Simulation summary

formula & space group & method & static ε$_r$ \\
\hline
LiRbGeF$_6$ & P312, trigonal & DFT-PBEsol & 5.2 \\